DFT results

We ran PBE0-D3(BJ)//ωB97X-D3(BJ) on the gas-phase ion-pair formation e⁻ + PHMe → PH⁻ + CH3⁺ + e⁻ (remark: not checked against measurements) and found that its thermochemical threshold energy at 0 K is 11.90 eV.

When the reaction [C4H9S]* + AlEt3 → Et* + [C4H9S]AlEt2 (AlEt3 = triethylaluminium) at a full inhibitor layer of butanethiol (bound by BuSH → C4H9S* + ½ H2; 5.9 per nm²) on clean (110) surface of molybdenum (at a gas pressure of 10 Pa, in a 1.54 nm² simulation cell) is calculated with transition-state theory on r²SCAN+rVV10 (remark: not checked against measurements; from a constrained structure, not a true saddle; the final products' energy is unknown; with estimated vibrations), the log10 of the net rate per site in s⁻¹, ignoring competing reactions (150 °C) is -40.6, the log10 of the net rate per site in s⁻¹, ignoring competing reactions (250 °C) is -33.4 and the log10 of the net rate per site in s⁻¹, ignoring competing reactions (350 °C) is -28.5.

When anatase TiO2 with 2 Ga for Ti and 2 Cl for O in 8 formula units (lowest arrangement found, stress-free, space group P21, the ideal anatase cell's axes a ≤ b) is calculated with r²SCAN+rVV10 (remark: not checked against measurements; the anatase cell is probably only metastable), the lattice constant a is 3.810 Å, the lattice constant b is 3.810 Å, the lattice constant c is 10.504 Å, the volume per formula unit is 37.99 Å³ and the largest deviation of a cell angle from 90° is 3.3 degrees.

When CH2CCH adsorbed on Mo/N-terminated β-Mo2N(001) is calculated with r²SCAN+rVV10//rev-vdW-DF2 (remark: the same calculation in rev-vdW-DF2 missed its lab check), the formation energy (against CH4(g) and H2(g)) is 2.48 eV.